DFT results

Calculations on In3GaTeS3 (space group No. 6) (biaxial ε∥ = +1.5%, (001) plane) with PBEsol yield a cell volume per atom of 25.0 Å³/atom.

Calculations on InGa2AlAs4 (space group P3m1) with r²SCAN yield a lowest q = 0 optical phonon frequency ν_opt (minus sign if imaginary) of 43.13 cm^-1.

Calculations on argon (space group No. 223) with rVV10 (remark: without LO-TO splitting) yield a highest Γ-point phonon frequency of 126 cm^-1.

With PBEsol, we obtain for PbZn2SeTe2 (space group No. 8) (keeping the PbCd2SeTe2 lattice) (remark: without LO-TO splitting) a highest Γ-point phonon frequency of 183 cm^-1.

With r²SCAN, we obtain for Ba4Mg4Cu3Ag (space group No. 107) a density of 4.255 g/cm³, a mean nearest-neighbour distance of 2.983 Å, a unit-cell parameter a of 6.324 Å, a length of lattice vector c of 18.44 Å, an average distance d_avg from Cu to the 4 nearest atoms of 2.747 Å and an average distance d_avg from Ag to the 4 nearest atoms of 2.857 Å.

With BEEF-vdW, we obtain for Hf3TiSe5Te3 (space group P3m1) (at 4 GPa) a density of electronic states g(E) within roughly 0.4 eV on either side of the Fermi level of 0.318 states/eV per atom.

With HSE06, we obtain for CsGaTe2 (space group No. 15) (remark: doubtful: it includes the strain energy of another functional's geometry) a formation energy from the elements of -0.86 eV atom⁻¹.

With optPBE-vdW, we obtain for Ca2ScBiO6 (space group No. 148) (remark: without LO-TO splitting) a highest Γ-point phonon frequency of 643 cm^-1.